1. In₃Al₂P₅ (indium aluminum phosphide) (R3̄m, no. 166): r2SCAN mean atomic volume 18.8 Å³/atom